DFT results

| formula | theory | remark | energy barrier for passing through the sheet from the landing site [eV] |
|---|---|---|---|
| one Cl atom on free-standing pristine graphene | HSE06-D3(BJ) on r2SCAN+rVV10 geometries | r2SCAN+rVV10 missed the one such barrier measured; bonds of the sheet break open; the atom probably desorbs more easily than it passes; partly strain, at r2SCAN+rVV10's lattice constant | 14.04 |